Task: estimate the DFT-r2SCAN result for CaFeZnAs2 [P21/c].
Answer: net spin moment 0.0 μ_B/atom

Q: What does DFT-r2SCAN give for SrZnOTe [R3m]?
A: The net spin moment is 0.0 μ_B/atom.

Q: What does DFT-r2SCAN give for ScPdIn [P-62m]?
A: The net spin moment is 0.0 μ_B/atom.

Task: estimate the r²SCAN+D4 result for Li2IBr [P4/nmm].
Answer: net spin moment 0.0 μ_B/atom

Task: estimate the DFT-PBEsol result for Pd₃Cu₂Zn [P3̄m1].
Answer: net spin moment 0.0 μ_B/atom

Q: What does DFT-r2SCAN give for CsKCO₃ [P6₃/mmc]?
A: The net spin moment is 0.0 μ_B/atom.

Task: estimate the DFT-r2SCAN result for Rb₃KTe₄ [P6̄m2].
Answer: net spin moment 0.0 μ_B/atom

Task: estimate the optB86b-vdW result for hexagonal BN.
Answer: net spin moment 0.0 μ_B/atom

Task: estimate the HSE06+D3 result for HgI₂ [I4̄2d].
Answer: net spin moment 0.0 μ_B/atom

Q: What does r²SCAN+rVV10 give for MgIn₂F₄ [I4/mmm]?
A: The net spin moment is 0.0 μ_B/atom.

Q: What does DFT-r2SCAN give for Mg₃In₂N [R3̄m]?
A: The net spin moment is 0.0 μ_B/atom.

Task: estimate the DFT-r2SCAN result for Ge₂SbP₃ [Pnma].
Answer: net spin moment 0.0 μ_B/atom